rhombohedral Sc3CF3 in R-3
functional: r2SCAN+rVV10
Sc 3d partial density of states at the Fermi level per eV per Sc atom: 1.04
C 2p partial density of states at the Fermi level per eV per C atom: 0.040
F 2p partial density of states at the Fermi level per eV per F atom: 0.041

tetragonal CaYZn2 in P4/mmm
functional: r²SCAN
Ca 3d partial density of states at the Fermi level per eV per Ca atom: 0.33
Y 4d partial density of states at the Fermi level per eV per Y atom: 0.76
Zn 3d partial density of states at the Fermi level per eV per Zn atom: 0.006

Yb3AuIn3Ge2 in P-62m
functional: r²SCAN
Yb 5d partial density of states at the Fermi level per eV per Yb atom: 0.18
Yb 4f partial density of states at the Fermi level per eV per Yb atom: 0.54
Au 5d partial density of states at the Fermi level per eV per Au atom: 0.084
In 5s partial density of states at the Fermi level per eV per In atom: 0.098
In 5p partial density of states at the Fermi level per eV per In atom: 0.15
Ge 4s partial density of states at the Fermi level per eV per Ge atom: 0.059

tetragonal Sr2CuAu4Sn3 in P-4m2
functional: r²SCAN
Sr 4d partial density of states at the Fermi level per eV per Sr atom: 0.37
Cu 3d partial density of states at the Fermi level per eV per Cu atom: 0.079
Au 5d partial density of states at the Fermi level per eV per Au atom: 0.091
Sn 5s partial density of states at the Fermi level per eV per Sn atom: 0.040
Sn 5p partial density of states at the Fermi level per eV per Sn atom: 0.48

cubic Al3Ge in Pm-3m
functional: r²SCAN
Al 3p partial density of states at the Fermi level per eV per Al atom: 0.23
Ge 4s partial density of states at the Fermi level per eV per Ge atom: 0.099
Ge 4p partial density of states at the Fermi level per eV per Ge atom: 0.21

RhSb3 in Im-3
functional: r²SCAN
Rh 4d partial density of states at the Fermi level per eV per Rh atom: 0.004
Sb 5s partial density of states at the Fermi level per eV per Sb atom: 0.001
Sb 5p partial density of states at the Fermi level per eV per Sb atom: 0.001

monoclinic RaCuS3 in P2_1
functional: r2SCAN+rVV10
Ra 6d partial density of states at the Fermi level per eV per Ra atom: 0.11
Cu 3d partial density of states at the Fermi level per eV per Cu atom: 0.74
S 3p partial density of states at the Fermi level per eV per S atom: 0.65

tetragonal Nb4Co4Si7 in I4/mmm
functional: r²SCAN
Nb 4d partial density of states at the Fermi level per eV per Nb atom: 0.82
Co 3d partial density of states at the Fermi level per eV per Co atom: 0.73
Si 3p partial density of states at the Fermi level per eV per Si atom: 0.12

tetragonal Cu2TiSb in P4/mmm
functional: r²SCAN
Cu 3d partial density of states at the Fermi level per eV per Cu atom: 0.091
Ti 3d partial density of states at the Fermi level per eV per Ti atom: 1.18
Sb 5s partial density of states at the Fermi level per eV per Sb atom: 0.003
Sb 5p partial density of states at the Fermi level per eV per Sb atom: 0.081

Ir2GaAl3 in Pmc21
functional: r²SCAN
Ir 5d partial density of states at the Fermi level per eV per Ir atom: 0.24
Ga 4s partial density of states at the Fermi level per eV per Ga atom: 0.050
Ga 4p partial density of states at the Fermi level per eV per Ga atom: 0.19
Al 3p partial density of states at the Fermi level per eV per Al atom: 0.16

monoclinic TiPd6Zn5 in P2/m
functional: r²SCAN
Ti 3d partial density of states at the Fermi level per eV per Ti atom: 1.46
Pd 4d partial density of states at the Fermi level per eV per Pd atom: 0.15
Zn 3d partial density of states at the Fermi level per eV per Zn atom: 0.006

orthorhombic Sc3ZnC in Imma
functional: r²SCAN
Sc 3d partial density of states at the Fermi level per eV per Sc atom: 1.10
Zn 3d partial density of states at the Fermi level per eV per Zn atom: 0.014
C 2p partial density of states at the Fermi level per eV per C atom: 0.14

Sc2Pt12Ge7 in P-6
functional: r²SCAN
Sc 3d partial density of states at the Fermi level per eV per Sc atom: 0.53
Pt 5d partial density of states at the Fermi level per eV per Pt atom: 0.18
Ge 4s partial density of states at the Fermi level per eV per Ge atom: 0.035
Ge 4p partial density of states at the Fermi level per eV per Ge atom: 0.21

monoclinic Pd8Se2S in C2/m
functional: r²SCAN
Pd 4d partial density of states at the Fermi level per eV per Pd atom: 0.43
Se 4p partial density of states at the Fermi level per eV per Se atom: 0.46
S 3p partial density of states at the Fermi level per eV per S atom: 0.57

orthorhombic Ca5Sn2Bi6 in Pbam
functional: r2SCAN+rVV10
Ca 3d partial density of states at the Fermi level per eV per Ca atom: 0.010
Sn 5s partial density of states at the Fermi level per eV per Sn atom: 0.014
Sn 5p partial density of states at the Fermi level per eV per Sn atom: 0.008
Bi 6s partial density of states at the Fermi level per eV per Bi atom: 0.001
Bi 6p partial density of states at the Fermi level per eV per Bi atom: 0.025

GdAl in Cmcm
functional: r²SCAN
Gd 5d partial density of states at the Fermi level per eV per Gd atom: 0.44
Gd 4f partial density of states at the Fermi level per eV per Gd atom: 0.024
Al 3p partial density of states at the Fermi level per eV per Al atom: 0.21

Sc3CoPt in P-1
functional: r²SCAN
Sc 3d partial density of states at the Fermi level per eV per Sc atom: 0.64
Co 3d partial density of states at the Fermi level per eV per Co atom: 0.36
Pt 5d partial density of states at the Fermi level per eV per Pt atom: 0.11

tetragonal Zr2RuRh in P4/mmm
functional: r²SCAN
Zr 4d partial density of states at the Fermi level per eV per Zr atom: 0.61
Ru 4d partial density of states at the Fermi level per eV per Ru atom: 0.55
Rh 4d partial density of states at the Fermi level per eV per Rh atom: 0.68

tetragonal BaCuN in P4_2/mmc
functional: r²SCAN
Ba 5d partial density of states at the Fermi level per eV per Ba atom: 0.079
Cu 3d partial density of states at the Fermi level per eV per Cu atom: 0.095
N 2p partial density of states at the Fermi level per eV per N atom: 0.25

tetragonal ScAgSb2 in P4/nmm
functional: r²SCAN
Sc 3d partial density of states at the Fermi level per eV per Sc atom: 0.30
Ag 4d partial density of states at the Fermi level per eV per Ag atom: 0.053
Sb 5s partial density of states at the Fermi level per eV per Sb atom: 0.028
Sb 5p partial density of states at the Fermi level per eV per Sb atom: 0.35

tetragonal TiVGa2 in P4/mmm
functional: r²SCAN
Ti 3d partial density of states at the Fermi level per eV per Ti atom: 0.55
V 3d partial density of states at the Fermi level per eV per V atom: 0.72
Ga 4s partial density of states at the Fermi level per eV per Ga atom: 0.006
Ga 4p partial density of states at the Fermi level per eV per Ga atom: 0.10

orthorhombic MnFe5 in Amm2
functional: r²SCAN
Mn 3d partial density of states at the Fermi level per eV per Mn atom: 0.47
Fe 3d partial density of states at the Fermi level per eV per Fe atom: 0.62

monoclinic Sc3Ti2NbN6 in C2/m
functional: r²SCAN
Sc 3d partial density of states at the Fermi level per eV per Sc atom: 0.23
Ti 3d partial density of states at the Fermi level per eV per Ti atom: 0.82
Nb 4d partial density of states at the Fermi level per eV per Nb atom: 1.07
N 2p partial density of states at the Fermi level per eV per N atom: 0.11

tetragonal ScIr3 in I4/mmm
functional: r²SCAN
Sc 3d partial density of states at the Fermi level per eV per Sc atom: 0.32
Ir 5d partial density of states at the Fermi level per eV per Ir atom: 0.57

tetragonal Ca2Pd5P2 in P4/mmm
functional: r²SCAN
Ca 3d partial density of states at the Fermi level per eV per Ca atom: 0.13
Pd 4d partial density of states at the Fermi level per eV per Pd atom: 0.18
P 3p partial density of states at the Fermi level per eV per P atom: 0.27

monoclinic La8Ru2Rh3 in C2/m
functional: r²SCAN
La 5d partial density of states at the Fermi level per eV per La atom: 0.60
La 4f partial density of states at the Fermi level per eV per La atom: 0.054
Ru 4d partial density of states at the Fermi level per eV per Ru atom: 0.22
Rh 4d partial density of states at the Fermi level per eV per Rh atom: 0.096

tetragonal InSn3Se4 in P4/mmm
functional: r2SCAN+rVV10
In 5s partial density of states at the Fermi level per eV per In atom: 0.38
In 5p partial density of states at the Fermi level per eV per In atom: 0.11
Sn 5s partial density of states at the Fermi level per eV per Sn atom: 0.025
Sn 5p partial density of states at the Fermi level per eV per Sn atom: 0.065
Se 4p partial density of states at the Fermi level per eV per Se atom: 0.12

tetragonal MnCoGa2 in I4/mmm
functional: r²SCAN
Mn 3d partial density of states at the Fermi level per eV per Mn atom: 0.31
Co 3d partial density of states at the Fermi level per eV per Co atom: 0.45
Ga 4s partial density of states at the Fermi level per eV per Ga atom: 0.015
Ga 4p partial density of states at the Fermi level per eV per Ga atom: 0.13

LaPd2Au4 in I4/mmm
functional: r²SCAN
La 5d partial density of states at the Fermi level per eV per La atom: 0.77
La 4f partial density of states at the Fermi level per eV per La atom: 0.074
Pd 4d partial density of states at the Fermi level per eV per Pd atom: 0.25
Au 5d partial density of states at the Fermi level per eV per Au atom: 0.065

orthorhombic AgZrTiS4 in Imm2
functional: r²SCAN
Ag 4d partial density of states at the Fermi level per eV per Ag atom: 0.021
Zr 4d partial density of states at the Fermi level per eV per Zr atom: 0.52
Ti 3d partial density of states at the Fermi level per eV per Ti atom: 1.28
S 3p partial density of states at the Fermi level per eV per S atom: 0.056

orthorhombic VFe3Al2 in Cmmm
functional: r²SCAN
V 3d partial density of states at the Fermi level per eV per V atom: 0.31
Fe 3d partial density of states at the Fermi level per eV per Fe atom: 0.97
Al 3p partial density of states at the Fermi level per eV per Al atom: 0.11

La8CoRh3 in R-3m
functional: r²SCAN
La 5d partial density of states at the Fermi level per eV per La atom: 0.95
La 4f partial density of states at the Fermi level per eV per La atom: 0.082
Co 3d partial density of states at the Fermi level per eV per Co atom: 0.21
Rh 4d partial density of states at the Fermi level per eV per Rh atom: 0.092